rhombohedral Ag3Bi3TiSe8 in #166 / r2SCAN+rVV10 shifted to the HSE06 gap / refractive index at 589 nm (across c) 4.30 / refractive index at 589 nm (along c) 4.57
trigonal Sr3ZnRu2O9 in #164 / r2SCAN shifted to the HSE06 gap / refractive index at 589 nm (across c) 2.73 / refractive index at 589 nm (along c) 2.79
orthorhombic FrMnGaF6 in #74 / r2SCAN+U shifted to the HSE06 gap / refractive index at 589 nm (along a) 1.51 / refractive index at 589 nm (along b) 1.52 / refractive index at 589 nm (along c) 1.51
triclinic Rb2Se3O7 in #2 / r2SCAN shifted to the HSE06 gap / refractive index at 589 nm (at 20° from c) 1.69 / refractive index at 589 nm (at 20° from b) 1.81 / refractive index at 589 nm (at 16° from a) 1.82
orthorhombic FeHfF6 in #71 / r2SCAN+U shifted to the HSE06 gap / refractive index at 589 nm (along a) 1.45 / refractive index at 589 nm (along b) 1.45 / refractive index at 589 nm (along c) 1.46
monoclinic Ba2CaSb2 in #14 / r2SCAN+rVV10 shifted to the HSE06 gap / refractive index at 589 nm (at 47° from c) 3.52 / refractive index at 589 nm (along b) 3.58 / refractive index at 589 nm (at 41° from a) 3.59
triclinic Sm2B4O9 in #2 / r2SCAN shifted to the HSE06 gap / refractive index at 589 nm (at 47° from b) 1.80 / refractive index at 589 nm (at 19° from a) 1.83 / refractive index at 589 nm (at 26° from c) 1.84
monoclinic Ca4SbAsI2 in #10 / r2SCAN+rVV10 shifted to the HSE06 gap / refractive index at 589 nm (nearly perpendicular to the ab plane) 2.71 / refractive index at 589 nm (along b) 2.85 / refractive index at 589 nm (at 4° from a) 2.85